Calculations on tetragonal AlCuY₂ (P4/mmm, #123) with HSE12s yield a theoretical VBM–CBM gap of 0.00 eV.
With HSE06+D3(BJ), we obtain for trigonal Sn₂ZrS₃Se₃ (P3m1, #156) ((0001) plane strained biaxially by -1%) a wavenumber of the lowest-lying optical phonon at the Brillouin zone centre (negative if imaginary) of 24.37 cm^-1.
Calculations on tetragonal Al₂PtMo (P4/mmm, #123) with HISS yield an atomic volume of 14.5 Å³/atom.
With DFT-LDA, we obtain for hexagonal SnCrO₂ (P6₃/mmc, #194) ((112̄0) plane strained biaxially by +0.75%) a maximum local spin moment of 3.042 μB.
With LAK, we obtain for TiMnRhGe (F-43m) a formation energy of -0.41 eV atom⁻¹.
With PET-OMat-S (machine-learned potential), we obtain for La2Au2SbP (P3m1) a Voigt–Reuss–Hill shear modulus of 35.02 GPa, a Hill Young's modulus EH of 90.93 GPa, a single-crystal elastic constant C11 of 135.1 GPa, a single-crystal elastic constant C12 of 62.20 GPa, a single-crystal elastic constant C13 of 51.02 GPa and a single-crystal elastic constant C33 of 93.32 GPa.
Calculations on Cs3InCl6 (R-3) with Hartree-Fock yield a single-crystal elastic constant C44 of 3.06 GPa, a highest phonon frequency at q = 0 for the cell used in the calculation of 277.4 cm^-1, a Voigt-Reuss-Hill Poisson ratio ν_VRH of 0.383, an isotropic aggregate VP of 2.317 km/s, a vt (polycrystal) of 1.011 km/s and a ΘD (elastic) of 97.97 K.
With r2SCAN meta-GGA, we obtain for tetragonal Pt₂Mo₂Ti₃Hf (I4mm, #107) ((110) plane strained biaxially by +1.2%) (remark: without LO-TO splitting) a top zone-centre optical mode of 289 cm^-1.
Calculations on tetragonal Sn₂HgZnAs₄ (I4̄, #82) with PBEsol+SOC (remark: doubtful: it includes the strain energy of another functional's geometry) yield an enthalpy of mixing ΔH_mix from the I4̄2d end members HgSnAs₂ and ZnSnAs₂ of 4.212 meV/atom.
Calculations on orthorhombic Sn₂Hf (Cmcm, #63) with HSE06 hybrid DFT yield a wavenumber of the lowest-lying optical phonon at the Brillouin zone centre (negative if imaginary) of 60.32 cm^-1.
With r2SCAN+SOC, we obtain for trigonal PbBe₂S₃ (P3̄m1, #164) a formation energy of -0.46 eV atom⁻¹.
Calculations on YSeF (P4/nmm) with r2SCAN+D3(BJ) (remark: without LO-TO splitting) yield a top zone-centre optical mode of 322 cm^-1.
With r2SCAN meta-GGA, we obtain for tetragonal Ga₃Sc₂La (P4/mmm, #123) ((001) plane strained biaxially by +0.8%) an atomic volume of 21.3 Å³/atom.
Calculations on orthorhombic AlGa₂InAs₄ (Pmm2, #25) ((100) plane strained biaxially by +2.4%) with DFT-LDA yield a wavenumber of the lowest-lying optical phonon at the Brillouin zone centre (negative if imaginary) of 53.16 cm^-1.
With r2SCAN meta-GGA, we obtain for orthorhombic MgHg₃SeTe₃ (Pmm2, #25) a formation energy of -0.41 eV atom⁻¹.
Calculations on cubic CoCaAgH₆ (F4̄3m, #216) with evGW0@r2SCAN yield a theoretical VBM–CBM gap of 3.40 eV.